ScBN2 (P4/mmm)
functional: GGA-PBEsol
mean Fermi velocity: 4.803 10⁵ m/s
shear modulus (Hill average): 133.0 GPa
Young's modulus (Hill average): 331.8 GPa
elastic constant C11: 467.4 GPa
elastic constant C12: 56.38 GPa
elastic constant C13: 139.8 GPa

NaLaSbI (P4/mmm)
functional: GGA-PBE
volume: 35.1 Å³ per atom

HgSiNP (P3m1), uniaxially strained by +1.5% along [11-20]
functional: PET-OMat-S (machine-learned potential)
lowest optical phonon at the zone centre (negative if imaginary): 68.28 cm⁻¹

Ga3PAs2 (P3m1), P3m1 order with 17% unlike pairs
functional: GFN1-xTB (tight binding)
energy relative to the P3m1 order with 33% unlike pairs: 3.102 meV/atom

GaAl2 (P-3m1), (0001)-plane biaxial strain: -1.2%
functional: LDA
remark: doubtful: the k-mesh, or the interpolation on it, may be too coarse
mean in-plane stress, positive in tension: -2.020 GPa

WReS2Se2 (Pm), (001)-plane biaxial strain: +3%
functional: LDA
volume: 18.7 Å³ per atom

diindium trioxide (In2O3) (R-3)
functional: HSE06@PBE
calculated band gap: 2.66 eV
experiment: In2O3 (Ia-3): optical gap = 3.75 eV (undoped)

zincblende gallium mononitride (F-43m), at 1.5 GPa
functional: GGA-PBE
calculated band gap: 1.60 eV
experiment: GaN (cubic, F-43m) at ambient pressure: band gap = 3.3 eV

HfMg2 (Fd-3m)
functional: GGA-PBE
remark: doubtful: it includes the strain energy of another functional's geometry
formation energy: 0.24 eV per atom

A15 triniobium germanide (Pm-3n), (110)-plane biaxial strain: +2%
functional: r²SCAN
density of states within about 0.2 eV of the Fermi level: 1.130 states/eV per atom
energy relative to the unstrained cell: 7.969 meV/atom
mean in-plane stress, positive in tension: 4.458 GPa

Hf6C5N (P-3m1)
functional: r²SCAN
remark: doubtful
volume: 12.3 Å³ per atom

ordered In0.125Ga0.875Te0.375Se0.625 (P3m1), +3.38% shear, axes [11-20] and [0001]
functional: PET-MAD-S 1.6+D3(BJ) (machine-learned potential)
energy relative to the unstrained cell: 0.829 meV/atom
shear stress: 0.286 GPa

YCo3Ni4O12 (Im-3)
functional: PBE+U
formation energy: -1.43 eV per atom

ordered Si0.5Ge0.25Sn0.25 (P3m1), (0001)-plane biaxial strain: -4.5%
functional: PET-OMat-S (machine-learned potential)
volume: 23.7 Å³ per atom

Mn2Fe3Ni5 (P2/m), +3% biaxial strain in the (001) plane
functional: MACE-MPA-0 (machine-learned potential)
energy relative to the unstrained cell: 14.41 meV/atom
mean in-plane stress, positive in tension: 5.916 GPa

NiGaF5 (Cmcm)
functional: PBE+U
net magnetic moment: 0.00 μB per atom

Si3C2 (Imm2), at 10 GPa
functional: GFN1-xTB (tight binding)
density of states within about 0.2 eV of the Fermi level: 0.251 states/eV per atom

Li6CaCl8 (Fm-3m)
functional: GGA-PBEsol
hole mass (harmonic mean over directions): 1.148 m_e

MnNiP (P-62m)
functional: LDA
net magnetic moment: 0.67 μB per atom

TaW2 (Fmmm)
functional: GGA-PBE
density: 18.16 g/cm³
mean distance to the nearest neighbour: 2.752 Å
lattice constant a: 3.217 Å
lattice constant b: 4.575 Å
lattice constant c: 13.63 Å
mean distance from the Ta site to its 8 nearest neighbours: 2.804 Å

MnFeNi6 (P4/mmm), (001)-plane biaxial strain: +0.75%
functional: SevenNet-0 (machine-learned potential)
volume: 11.2 Å³ per atom

HfGe2NbO8 (Pmm2)
functional: PBE+D3(BJ)
remark: doubtful
density of states within about 0.4 eV of the Fermi level: 0.204 states/eV per atom

RuNiAl2 (P21)
functional: GGA-PBE
density of states within about 0.2 eV of the Fermi level: 0.502 states/eV per atom

MnP2O7 (P63/m), ferromagnetic (0001) planes stacked antiferromagnetically
functional: PBE+U
calculated band gap: 2.17 eV